formula & case & functional & remark & log10 of the forward rate constant in s⁻¹ (200 °C) & log10 of the forward rate constant in s⁻¹ (300 °C) & log10 of the forward rate constant in s⁻¹ (400 °C) \\
\hline
reaction RuCp2* → Ru(cyclo[CCHCHCHCH])(Cp)* + H* on Ru(0001) precovered with 10.1 H per nm² & simulation cell of 1.59 nm² in the surface plane & harmonic transition-state theory on rev-vdW-DF2 & this method missed its lab check on clean surfaces' barriers; the search may have missed a lower arrangement of the layer; may be too fast, as any rise to the separated fragments isn't counted & 13.0 & 12.9 & 12.9 \\